crystal & theory & remark & result \\
\hline
the Σ33 (714)[11-2] symmetric tilt grain boundary in fcc Cu & RPBE & the same calculation in r2SCAN missed its lab check & σ$_{GB}$ (grain boundary energy) 0.732 J/m^2 \\
the Σ21 (4-21)[11-2] symmetric tilt grain boundary in L12 Al3Sc & DFT (r2SCAN) & not checked against measurements & grain boundary formation energy 1.068 J/m^2; excess volume per unit area 0.47 Å \\
Σ13 (111) twist grain boundary in fcc Ir & DFT (r2SCAN) & this method missed its lab check & grain boundary formation energy 0.919 J/m^2; excess volume per unit area 0.13 Å \\
asymmetric 41.0° grain boundary (1 -11 7)/(3 -3 1) (Σ57) in fluorite NiSi2 & DFT-PBEsol & not checked against measurements & grain boundary formation energy 0.98 J/m^2 \\
Σ5 (310)[001] symmetric tilt grain boundary in bcc W & DFT (r2SCAN) & this method missed its lab check & grain boundary formation energy 2.387 J/m^2; excess volume per unit area 0.31 Å \\
[1$\bar{2}$10]-tilt symmetric grain boundary on (10$\bar{1}$3) in hcp-Ru & DFT (r2SCAN) & this method missed its lab check & grain boundary formation energy 0.772 J/m^2; excess volume per unit area 0.11 Å \\
Σ11 (113)[1-10] symmetric tilt grain boundary in rock-salt TiC & RPBE & not checked against measurements & σ$_{GB}$ (grain boundary energy) 1.155 J/m^2 \\
(43$\bar{7}$4) twin boundary in TaN of WC structure type & RPBE & not checked against measurements; a lower structure may exist & σ$_{GB}$ (grain boundary energy) 2.834 J/m^2 \\
[1$\bar{1}$0]-axis Σ59(553) STGB in face-centred cubic gold & RPBE & the same calculation in r2SCAN missed its lab check & σ$_{GB}$ (grain boundary energy) 0.278 J/m^2 \\
(121) twinning interface in monoclinic HfO$_{2}$ & hybrid DFT (HSE06) & not checked against measurements & σ$_{GB}$ (grain boundary energy) 1.456 J/m^2 \\
C11b-phase MoSi$_{2}$ bicrystal boundary of symmetric tilt type, with grain boundary plane (113) and rotation axis [1$\bar{1}$0] & DFT-PBEsol & not checked against measurements & σ$_{GB}$ (grain boundary energy) 2.167 J/m^2 \\
the Σ25 (430)[001] symmetric tilt grain boundary in bcc Mo & DFT-PBEsol & the same calculation in r2SCAN missed its lab check & σ$_{GB}$ (grain boundary energy) 1.629 J/m^2 \\
111° (1 0 1)/($\bar{5}$ $\bar{3}$ 1) asymmetric grain boundary in MnP-type NiSi & DFT-PBEsol & not checked against measurements & grain boundary formation energy 1.09 J/m^2 \\
Σ9 (552)/(-1-12)[1-10] asymmetric tilt grain boundary in CsCl-type RuAl & RPBE & not checked against measurements & σ$_{GB}$ (grain boundary energy) 1.567 J/m^2 \\
asymmetric 33.6° grain boundary (-2 -13 5)/(-3 -3 2) (Σ33) in CsCl-type RhAl & RPBE & not checked against measurements & grain boundary formation energy 1.42 J/m^2 \\
(1 0 11)/[010] STGB in C11b WSi$_{2}$ & DFT (r2SCAN) & not checked against measurements & grain boundary formation energy 2.337 J/m^2; excess volume per unit area 0.35 Å \\
[1$\bar{1}$00](22$\bar{4}$5) STGB of hcp Zr & RPBE & the same calculation in r2SCAN missed its lab check; may depend on the cell's size; the boundary is a wide layer & σ$_{GB}$ (grain boundary energy) 0.612 J/m^2 \\
asymmetric 48.2° grain boundary (5 -7 1)/(-1 -1 1) (Σ15) in L12 Ni3Si & DFT-PBEsol & not checked against measurements & grain boundary formation energy 1.4 J/m^2 \\
Σ29 (730)[001] symmetric tilt grain boundary in bcc Ta & RPBE & the same calculation in r2SCAN missed its lab check & σ$_{GB}$ (grain boundary energy) 1.500 J/m^2 \\
Σ5 (430)/(100)[001] asymmetric tilt grain boundary in CsCl-type IrAl & RPBE & not checked against measurements & σ$_{GB}$ (grain boundary energy) 1.296 J/m^2 \\
asymmetric 26.5° grain boundary (7 -12 4)/(-13 -6 2) (Σ19) in fcc Rh & RPBE & not checked against measurements & grain boundary formation energy 1.56 J/m^2 \\
Σ41 (443)[1-10] symmetric tilt grain boundary in diamond-cubic Si & hybrid DFT (HSE06) & not checked against measurements & σ$_{GB}$ (grain boundary energy) 0.470 J/m^2 \\
Σ3 (771)//(113) asymmetric [1$\bar{1}$0] tilt boundary of a rock-salt TiN bicrystal & DFT-PBEsol & not checked against measurements & σ$_{GB}$ (grain boundary energy) 1.718 J/m^2 \\
Σ5 (001) twist grain boundary in CsCl-type NiAl & DFT-PBEsol & not checked against measurements & σ$_{GB}$ (grain boundary energy) 1.129 J/m^2 \\
Σ7 (0001) twist grain boundary in hcp Re & DFT (r2SCAN) & this method missed its lab check & grain boundary formation energy 0.88 J/m^2; excess volume per unit area 0.06 Å \\
[1$\bar{2}$10](10$\bar{1}$4) STGB of hcp Hf & DFT-PBEsol & the same calculation in r2SCAN missed its lab check; may depend on the cell's size & σ$_{GB}$ (grain boundary energy) 0.808 J/m^2 \\
asymmetric 81° grain boundary (4 -1 -3)/(2 -1 -15) in D023 Al3Zr & DFT (r2SCAN) & not checked against measurements & grain boundary formation energy 1.24 J/m^2 \\
non-symmetric 60° GB on ($\bar{3}$ 3 $\bar{4}$)_1/(0 3 $\bar{1}$)_2 in the θ phase of CuAl$_{2}$ & RPBE & not checked against measurements; sensitive to the k-points & grain boundary formation energy 0.26 J/m^2 \\
Σ53 (6-41)[11-2] symmetric tilt grain boundary in fcc Al & DFT (r2SCAN) & this method missed its lab check & grain boundary formation energy 0.615 J/m^2; excess volume per unit area 0.38 Å \\
Σ3(55$\bar{1}$)/(117)[1$\bar{1}$0] asymmetric tilt GB in diamond cubic Ge & DFT (r2SCAN) & not checked against measurements; may depend on the cell's size & σ$_{GB}$ (grain boundary energy) 0.462 J/m^2; excess volume per unit area 0.10 Å \\
(411) twin boundary in β-tin & DFT (r2SCAN) & this method missed its lab check; r2SCAN puts another bulk phase lower; sensitive to the k-points & σ$_{GB}$ (grain boundary energy) 0.211 J/m^2; excess volume per unit area 0.12 Å \\
Σ7 (111) twist grain boundary in rock-salt MgO & DFT-PBEsol & not checked against measurements & σ$_{GB}$ (grain boundary energy) 1.387 J/m^2 \\